Simulation summary

According to HSE06 ΔSCF on r²SCAN geometries, an O atom (of a hydroxyl; neighbours In at 2.20 Å (which has 6 O), In at 2.29 Å (5 O); H at 0.982 Å; 0.98 Å from the defect) at interstitial H (charge -1; as a hydroxyl; nearest metals In at 2.5 Å, In at 2.6 Å, In at 2.6 Å, In at 2.7 Å and Zn at 3.4 Å) in amorphous multicomponent oxide with In, Ga and Zn cations in a mole ratio of 5:1:3 (remark: a learned potential made the glass; it may ionize in a larger cell; metals trap two of the electrons, and in HSE06 such forms are almost never as stable as charge +1; includes a lasting rearrangement of the glass; without the cell's charged background, about 0.2 eV higher per unit of positive charge) has an O 1s core-level binding energy shift relative to the O average in the defect-free film of 0.87 eV.

At the scalar-relativistic r²SCAN level, a single gas-phase pair of neutral Si and Cr atoms (lowest-lying state found, taken as positive with the positive pole at Cr) shows a μ at 1 Å separation of 2.54 D, a μ at 1.1 Å separation of 2.49 D, a μ at 1.2 Å separation of -0.96 D, a μ at 1.3 Å separation of -0.15 D, a μ at 1.4 Å separation of 0.47 D and a μ at 1.5 Å separation of 0.98 D.